diamond cubic Si (Fd-3m), Ga on Si's site next to interstitial Ni, charge 0, spin 1/2, about Cs symmetry, nucleus: Si with 4 Si at 2.34 to 2.36 Å, 4.47 Å from the atom with the most spin, mean of 2 alike / r²SCAN on HSE06 geometries / net unpaired spin inside the atomic Voronoi polyhedron 0.019 electrons
near-interface O vacancy with N incorporated in an amorphous Al2O3/bixbyite In2O3(001) stack, depth in a-Al2O3 = 1.2 Å, relative to interface 1 / HSE06 hybrid DFT (remark: one site in one model) / total spin magnetization in charge state +3 0.00 Bohr magnetons / nearest-neighbor distance of the N atom, to O, charge state +3 1.453 Å / partial charge of the nitrogen atom from intrinsic atomic orbitals, charge state +3 -0.20 e
AlCl2* + CuCl* → AlCl3* + Cu* on Al/Cu-terminated θ-CuAl2(101) / r²SCAN+rVV10//rev-vdW-DF2 (remark: this method puts whole depositions too far uphill) / reaction energy E_rxn, non-interacting separate adsorbates -0.20 eV
zinc-blende gallium arsenide (F-43m), Cr-on-Ga substitution (Cr_Ga), charge -1, spin 2, about Cs symmetry, nucleus: Ga with 4 As at 2.43 to 2.47 Å, 3.99 Å from the atom with the most spin, mean of 2 alike / PBEsol on HSE06 geometries / net unpaired spin inside the atomic Voronoi polyhedron 0.021 electrons
Si substituting for Hf near the a-HfO2/a-InGaZn4O7 interface, 1.2 Å into the amorphous HfO2 from interface 1, at a site bonded to 5 O, Fermi level at the VBM of amorphous InGaZn4O7, against Si and hcp Hf / HSE06 hybrid DFT (remark: one site in one model; includes a wider rearrangement of the stack; a hybrid's energy for a metal is a doubtful reference; not checked against measurements) / defect formation energy in charge state 0 1.70 eV
CaF2 (Fm-3m), Ga migration by the vacancy mechanism, path: the lowest for long-range travel, on Ca's site, paired with a vacancy of Ca, charge -1 / HSE06 hybrid DFT (remark: a rival form or path lies close; not checked against measurements) / ΔP_min, lowest principal value of the transition-state elastic dipole tensor less the orientational average of the ground-state one (P > 0 for expansion) -4.9 eV / ΔP_2 (ΔP_1 ≤ ΔP_2 ≤ ΔP_3), principal values of the saddle-point elastic dipole minus the orientation-averaged ground-state dipole, positive = expansive 4.7 eV / maximum eigenvalue of the elastic dipole difference P_saddle − ⟨P_gs⟩, with ⟨ ⟩ the average over orientations (positive = expansive) 14.1 eV
a shorted capacitor of polar (Pca21) Hf0.5Zr0.5O2 (001) between W(110) electrodes, 8 cation planes thick, ordered alloy, bcc W strained to fit the film, abrupt single-domain model, polarization counted from cubic fluorite, with Nb in place of the metal of the electrode's first plane at its top interface / PBEsol on r²SCAN+rVV10 geometries (remark: not checked against measurements) / polarisation-induced change in mean electron barrier Δφ_n (both interfaces, up state minus down state) -0.24 eV / E_up − E_down per unit area 0.62 J m-2
cobalt (Co) (Fm-3m), Cl atom adsorption on the (111) surface, surface: vicinal (332) (unreconstructed), step: B (close-packed, triangular microfacet), terrace width: 11.3 Å, coverage: 1 Cl/7.3 Å of step, site: mid-terrace hcp hollow, coordination: 3 Co_terrace / r²SCAN+rVV10 on rescaled PBEsol geometries / atomic magnetic moment of chlorine 0.1 Bohr magnetons
atomic H adsorbed on Si-terminated MnP-type RhSi(011) (axes b < a < c) precovered with 15.2 Si per nm², periodic surface cell of 1.58 square nanometres / r²SCAN+rVV10//rev-vdW-DF2 (remark: the same calculation in rev-vdW-DF2 missed its lab check on clean surfaces) / H2(g)-referenced formation energy -0.57 eV / change in adsorption energy relative to the clean surface (positive = weaker binding) -0.20 eV
alpha-alumina (R-3c), Ca-on-Al substitution neighboring a C-on-O substitution (Ca_Al–C_O), charge 0, spin 1/2, about C1 symmetry, nucleus: Al with 6 O at 1.84 to 2.02 Å, 2.56 Å from the atom with the most spin / DD-PBE0 on HSE06 geometries (remark: this charge is never the stable one; the isotropic part lacks core polarization) / isotropic hyperfine parameter a for ²⁷Al 17.4 MHz / ²⁷Al anisotropic hyperfine constant b (A∥ = a + 2b) 1.33 MHz
reaction Hf(MeCp)* → Hf* + (MeCp)* on Hf/N-terminated HfN(100) / harmonic transition-state theory on optB88-vdW//rev-vdW-DF2 (remark: the same calculation in rev-vdW-DF2 missed its lab check on barriers; DFT didn't follow the whole path) / 200 °C forward rate constant, log10(k/s⁻¹) 0.5 / 300 °C forward rate constant, log10(k/s⁻¹) 2.6 / 400 °C forward rate constant, log10(k/s⁻¹) 4.0 / log10 of the reverse rate constant in s⁻¹ at 300 °C, per site at unit coverages 11.2
fluorinated m-HfO2(001) with 7.6 bridging F/nm², F atom (bonded to C; F-C 1.31 Å; one of 2 alike) of intact adsorbed hexafluoroacetylacetone (enol), surface concentration Γ = 0.95 nm⁻² / r²SCAN+rVV10 (remark: one of several forms of this termination; the surface is metastable, as it has a lower form; at best metastable, as a reacted form is lower) / height z (z = 0 at the top heavy atom of the adsorbate-free surface) 1.7 Å
bixbyite indium oxide (Ia-3), F interstitial defect neighboring a Ga-on-In substitution (F_i–Ga_In), energetically preferred configuration in each charge state / r2SCAN meta-GGA (remark: not checked against measurements) / lowest of the three principal elastic dipole components, charge -1, Fermi level pinned to the VBM (positive = lattice dilation) -5.6 eV / second-largest principal value of the elastic dipole tensor P_ij at q = -1 with the Fermi level at the valence band edge (positive sign for expansion) -1.6 eV / maximum principal elastic dipole, charge -1, E_F − E_VBM = 0 (positive for expansion) 0.5 eV
amorphous SiO2 surface at a coverage of 4.1 F atoms per nm², C atom (bonded to 3 H and C; one of 4 alike) of intact adsorbed Hf(NEtMe)4, surface concentration Γ = 0.69 nm⁻² / r²SCAN on r²SCAN+rVV10 geometries (remark: one small patch, and a learned potential made the glass; the surface is metastable, as it has a lower form) / ground-state q_Bader(C) -0.03 e / final-state partial charge on C from Bader analysis, including the charge of the core hole -1.07 e / gain in QTAIM electron population of the adsorbate due to the core hole (exaggerates the charge transfer) 0.07 / range (max − min) of C 1s shifts over like atoms in the initial-state approximation 0.47 eV
interstitial H in amorphous In-Ga-Sn-Zn oxide (In:Ga:Sn:Zn = 2:1:1:2), 145-atom sample no. 6 / r2SCAN meta-GGA (remark: a learned potential made the glass; not checked against measurements; the RPA puts such levels lower in energy; the trap may ionise in a larger cell) / CTL (+1/-1) depth from the CBM, most stable site at each charge -1.08 eV
HCOOH(ads) → CHOH(ads) + O(ads) on Ru(10-15) at a PhEt precoverage of 1.8 nm⁻², 1.69 nm² cell, PhEt: ethylbenzene / RPBE//rev-vdW-DF2 (remark: any barrier to entering the layer is left out) / apparent activation barrier, referenced to the gas-phase reactant 0.59 eV
clean m-ZrO2(-111), reaction AlMe2(OiPr) → AlMe(OiPr)* + Me* (dissociative adsorption), computational cell spanning 1.33 nm^2 / transition-state theory on r²SCAN+rVV10 (remark: this method missed its lab check on barriers) / log10(k_f/s⁻¹) at 100 °C starting from the adsorbed pre-reaction complex 4.0 / log10(k_f/s⁻¹) at 200 °C starting from the adsorbed pre-reaction complex 5.8 / log10(k_f/s⁻¹) at 300 °C starting from the adsorbed pre-reaction complex 7.0 / log10(k_f/s⁻¹) at 400 °C starting from the adsorbed pre-reaction complex 7.9
bare W(110), surface W atom (bonded to 10 W, and to F and B of the adsorbate; 0.1 Å above the adsorbate-free surface's top heavy atom; one of 3 alike) beside intact adsorbed BF3, coverage 0.88 per nm² / r²SCAN on r²SCAN+rVV10 geometries / ground-state q_Bader(W) 0.21 e / final-state partial charge on W from Bader analysis, including the charge of the core hole -0.37 e / range (max − min) of W 4f7/2 shifts over like atoms in the initial-state approximation 0.18 eV
antipolar Pbca ZrO2 co-doped with 3.12% Al on the cation sublattice and 1.56% Cl on the anion sublattice, stress-free, Zr31AlO63Cl SQS supercell, one configuration / DFT-LDA (remark: not checked against measurements) / pseudocubic short-axis length 4.984 Å / b_pc (a_pc ≤ b_pc ≤ c_pc) 5.033 Å / long-axis lattice parameter of the pseudocubic cell 5.223 Å
magnesium oxide (MgO) (Fm-3m), N-on-O substitution neighboring a B-on-Mg substitution (N_O–B_Mg), charge 0, Cs symmetry, local vibrational mode: the 3rd highest of 4 / r2SCAN meta-GGA (remark: its lab check passed, but had no case like this) / wave number within the harmonic approximation 817 cm^-1 / ν̃_harm (¹⁴N → ¹⁵N at the defect's N) 809 cm^-1 / harmonic vibrational frequency with the defect's ¹¹B replaced by ¹⁰B 822 cm^-1
platinum (Pt) (Fm-3m), one phosphorus atom captured by a single vacancy, P coordinated by 8 Pt / r2SCAN meta-GGA (remark: run without spin, though r2SCAN would give the crystal moments) / Bader charge on P 0.43 e / P Bader volume 12.3 Å³
reaction ScCp3(g) + 3/2 [AlCl3]2(g) + 6 H2(g) → Al3Sc(s) + 3 CpH(g) + 9 HCl(g) / CCSD(T) with measured sublimation enthalpies and rev-vdW-DF2's formation energy of the solid / reaction enthalpy at 298 K 13.13 eV
initially bare Al(100), then modified (added F: 9.4 per nm²), recoil ejection of AlF from the surface, kick along the outward normal to the group AlF as a whole, which has 4 Al-F bonds to the surface and whose Al lies 2.09 Å below the highest atom, 1.27 nm² cell at 0 K, one trajectory after a recoil of 10.63 eV / r²SCAN molecular dynamics (remark: may be off, as the trajectory didn't conserve energy well) / net potential-energy increase ΔE_p after 8.11 fs 1.52 eV / net potential-energy increase ΔE_p after 16.87 fs 4.14 eV / net potential-energy increase ΔE_p after 27.41 fs 5.39 eV / net potential-energy increase ΔE_p after 40.27 fs 5.45 eV / net potential-energy increase ΔE_p after 56.7 fs 5.60 eV / net potential-energy increase ΔE_p after 73.41 fs 6.35 eV
single layer of MoS2, modified by S→F substitution at 1.4 per nm², recoil ejection of Mo from the surface, outward kick perpendicular to the surface on the Mo atom (5 Mo-S plus 1 Mo-F surface bonds, 1.58 Å below the top atom), 1.40 nm² supercell at 0 K, one trajectory after 17.59 eV recoil / r²SCAN molecular dynamics / net potential-energy increase ΔE_p after 9.12 fs 3.29 eV / net potential-energy increase ΔE_p after 20.53 fs 6.04 eV / net potential-energy increase ΔE_p after 34.86 fs 6.77 eV / net potential-energy increase ΔE_p after 47.66 fs 9.28 eV / net potential-energy increase ΔE_p after 63.47 fs 10.47 eV / net potential-energy increase ΔE_p after 77.3 fs 10.18 eV